DFT results

formula	space group	system	method	remark	result
β-TaNO	-	$\mathrm{Mo_{Ta}}$ defect, sublattice concentration 1/8	AM05+U	-	total magnetic moment per cell 1 μ_B; largest local spin magnetic moment μ$_{spin}$ 0.873 μ_B
Al$_2$NP	P3m1	-	SevenNet-0 (machine-learned potential)	-	E$_{form}$ -0.7 eV atom⁻¹
LiBC$_5$	Amm2	$\mathrm{v_{C}}^{0}$ defect (site 3 of 3), 28-atom host supercell	DFT (PBEsol)	-	density of states within about 0.4 eV of the Fermi energy 0.113 states/eV per atom
Pb$_3$Sn$_2$SeTe$_4$	I4mm	-	AM05	doubtful: it includes the strain energy of another functional's geometry	E$_{form}$ -0.4 eV atom⁻¹
K$_2$TaNbO$_6$	Fm$\bar{3}$m	-	PW91	doubtful: the cell and its end members may not have kept one structure	KTaO$_3$–KNbO$_3$ mixing energy (Pm$\bar{3}$m endmembers as reference) 0.423 meV/atom
CoCu$_2$	Fm$\bar{3}$m	(110) surface, 5.9 Å thick film	DFT (PBE)	-	specific surface energy 1.1 J/m^2
AlGaN2	Pca21	(100) surface, 8.2 Å film	PET-OMAD-S (machine-learned potential)	-	specific surface energy 2.0 J/m^2
BaB$_6$ (barium boride)	R$\bar{3}$m	$\mathrm{O_{i}}^{0}$ defect, Ba-rich chemical potentials, 28 atoms per supercell, biaxial ε$_∥$ = +3% in (111)	SevenNet-l3i5 (machine-learned potential)	-	formation energy -1.4 eV
RbNaLi$_2$O$_2$	Pmn2$_1$	(100) surface, 5.2 Å thick film	DFT (PBEsol)	-	EA 1.3 eV
HfSiC$_2$	R3m	(11$\bar{2}$0) surface, 6.6 Å thick film	DFT-LDA	-	ionization potential 4.1 eV
Al2InP2As	Cm	-	GFN1-xTB (tight binding)	-	mean atomic volume 23 Å³ per atom
Cd$_3$ZnSSe$_3$	R3m	$\mathrm{v_{Cd}}^{0}$ defect, 32-atom host supercell	DFT (PBE)	-	mean outward relaxation of the nearest neighbours around the defect -0.141 Å; maximum change in position of a host atom 0.199 Å
tetrataenite (NiFe)	-	(110) surface, 7.0 Å thick film	DFT-LDA	-	density of states within about 0.2 eV of the Fermi energy 1.125 states/eV per atom; spin polarization P close to the Fermi level -57.29 %; largest local spin magnetic moment μ$_{spin}$ 2.812 μ_B
Al5PAs4	Cm	-	DFT (PBE)	-	a 6.965 Å; unit-cell parameter b 4.022 Å; cell parameter along the c axis 16.57 Å
Co$_3$NiSi$_8$	Pmmm	$\mathrm{v_{Co}}^{0}$ defect (site 2 of 2), 24-atom host supercell	DFT (PBE)	-	density of states within about 0.4 eV of the Fermi energy 0.264 states/eV per atom
RuCoNiAl	F$\bar{4}$3m	(110) surface, 8.1 Å thick film	DFT (PBEsol)	-	density of states within about 0.2 eV of the Fermi energy 1.262 states/eV per atom; spin polarization P close to the Fermi level -20.28 %; largest local spin magnetic moment μ$_{spin}$ 1.561 μ_B